Formula & System & Functional & Remark & Energetically favored charge state for a Fermi energy at the top of the bixbyite In$_2$O$_3$ valence band [e] & Thermodynamically stable charge state q at E$_F$ = E$_c$ of bixbyite In$_2$O$_3$ [e] \\
\hline
N on O's site near the interface of amorphous Al2O3 on bixbyite In2O3(001) & 2.5 Å into the bixbyite In2O3 from interface 1 & DFT (r2SCAN) & one site in one model; shallow levels aren't counted & 3 & -1 \\